Computed values

[PET-OMAD-S (machine-learned potential)] chalcopyrite ZnSiP2 in I-42d, +2% biaxial strain in the (100) plane: volume per atom = 19 A^3/atom
[r2SCAN+rVV10] AuSn2 in R-3m, rhombohedral: ΔE_f = -0.1 eV atom⁻¹ [observed: AuSn2 (Pbca): formation enthalpy = -10.14 kcal/mol (298.15 K)]